DFT results

* Ni₂SiP (space group #14): r²SCAN plasma frequency 4.73 eV, rms Fermi velocity 5.03 ×10⁵ m/s, resistivity times mean free path 11.6 ×10⁻¹⁶ Ω m², lowest plasma frequency 4.48 eV, highest plasma frequency 4.96 eV, resistivity times mean free path along best axis 10.7 ×10⁻¹⁶ Ω m²
* GaVS₂ (space group #187): r²SCAN plasma frequency 2.82 eV, rms Fermi velocity 3.49 ×10⁵ m/s, resistivity times mean free path 23.7 ×10⁻¹⁶ Ω m², lowest plasma frequency 2.41 eV, highest plasma frequency 3.00 eV, resistivity times mean free path along best axis 19.9 ×10⁻¹⁶ Ω m²
* Sc2Mn3Ge (space group Ama2): r²SCAN plasma frequency 0.87 eV, rms Fermi velocity 0.98 ×10⁵ m/s, resistivity times mean free path 71.8 ×10⁻¹⁶ Ω m², lowest plasma frequency 0.46 eV, highest plasma frequency 1.23 eV, resistivity times mean free path along best axis 39.3 ×10⁻¹⁶ Ω m²
* Hf3CBi (space group Cmcm): r²SCAN plasma frequency 3.18 eV, rms Fermi velocity 4.17 ×10⁵ m/s, resistivity times mean free path 21.5 ×10⁻¹⁶ Ω m², lowest plasma frequency 2.63 eV, highest plasma frequency 3.70 eV, resistivity times mean free path along best axis 16.1 ×10⁻¹⁶ Ω m²
* Sc₃CuGa₂ (space group #123): r²SCAN plasma frequency 3.45 eV, rms Fermi velocity 4.08 ×10⁵ m/s, resistivity times mean free path 17.8 ×10⁻¹⁶ Ω m², lowest plasma frequency 3.16 eV, highest plasma frequency 3.59 eV, resistivity times mean free path along best axis 16.8 ×10⁻¹⁶ Ω m²
* TiMo₂Cr₂ (space group #63): r²SCAN plasma frequency 5.19 eV, rms Fermi velocity 4.57 ×10⁵ m/s, resistivity times mean free path 9.23 ×10⁻¹⁶ Ω m², lowest plasma frequency 3.91 eV, highest plasma frequency 5.93 eV, resistivity times mean free path along best axis 6.98 ×10⁻¹⁶ Ω m²
* TiPd₈In₂ (space group #12): r²SCAN plasma frequency 3.31 eV, rms Fermi velocity 3.66 ×10⁵ m/s, resistivity times mean free path 18.1 ×10⁻¹⁶ Ω m², lowest plasma frequency 3.02 eV, highest plasma frequency 3.46 eV, resistivity times mean free path along best axis 16.0 ×10⁻¹⁶ Ω m²
* Ta₅NbTe₁₂ (space group #12): r²SCAN+rVV10 plasma frequency 3.54 eV, rms Fermi velocity 4.77 ×10⁵ m/s, resistivity times mean free path 19.5 ×10⁻¹⁶ Ω m², lowest plasma frequency 1.37 eV, highest plasma frequency 4.23 eV, resistivity times mean free path along best axis 13.9 ×10⁻¹⁶ Ω m²
* Sc₂Ni₄AlGe₃ (space group #115): r²SCAN plasma frequency 4.35 eV, rms Fermi velocity 4.61 ×10⁵ m/s, resistivity times mean free path 12.6 ×10⁻¹⁶ Ω m², lowest plasma frequency 3.91 eV, highest plasma frequency 4.56 eV, resistivity times mean free path along best axis 11.2 ×10⁻¹⁶ Ω m²
* YHgTl (space group #164): r²SCAN plasma frequency 2.03 eV, rms Fermi velocity 4.93 ×10⁵ m/s, resistivity times mean free path 61.2 ×10⁻¹⁶ Ω m², lowest plasma frequency 1.80 eV, highest plasma frequency 2.14 eV, resistivity times mean free path along best axis 55.9 ×10⁻¹⁶ Ω m²
* D024 HfPt₃ (space group #194): r²SCAN plasma frequency 2.07 eV, rms Fermi velocity 5.62 ×10⁵ m/s, resistivity times mean free path 70.6 ×10⁻¹⁶ Ω m², lowest plasma frequency 1.87 eV, highest plasma frequency 2.43 eV, resistivity times mean free path along best axis 47.2 ×10⁻¹⁶ Ω m²
* La₂HfPt₄Si₃ (space group #115): r²SCAN plasma frequency 3.20 eV, rms Fermi velocity 3.70 ×10⁵ m/s, resistivity times mean free path 20.6 ×10⁻¹⁶ Ω m², lowest plasma frequency 1.97 eV, highest plasma frequency 3.66 eV, resistivity times mean free path along best axis 16.4 ×10⁻¹⁶ Ω m²